First-principles data

[rVV10] C₆H₂₃N₃NiO₇S in P-1, no. 2 (remark: doubtful): harmonic mean of the directional hole effective masses = 8.666 m₀
[PET-OMat-S (machine-learned potential)] CrCo₄Ga₃ in P4/mmm, no. 123, at 4 gigapascals: volume per atom = 12 Å³ per atom
[MACE-MPA-0 (machine-learned potential)] ReAu₃Cu in C2/c, no. 15, -2% (100) biaxial strain: strain energy E_s = 11.39 meV per atom, mean biaxial stress (tension positive) = -5.941 GPa
[GFN1-xTB (tight binding)] boron monophosphide in P6₃/mmc, no. 194, +0.75% (0001) biaxial strain: strain energy E_s = 3.110 meV per atom, mean biaxial stress (tension positive) = 3.823 GPa
[HSE06] MnNi₃Co in I4mm, no. 107: total magnetic moment per atom = 1.7 μB/atom
[r²SCAN+rVV10] CsGaO₂ in Fd-3m, no. 227: heat of formation = -2.0 eV atom⁻¹
[mBEEF] LaCoGe in P4/nmm, -2.25% biaxial strain in the (001) plane: density of electronic states g(E) within roughly 0.2 eV on either side of the Fermi level = 0.478 states/eV per atom, electron spin polarization in an energy window around E_F = 36.85 %, maximum spin magnetic moment on a single atom = 0.515 μ_B
[LDA] Na2CrO4 in R-3, +1% biaxial strain in the (0001) plane, other dimensions held: strain energy E_s = 0.871 meV per atom, mean biaxial stress (tension positive) = 0.895 GPa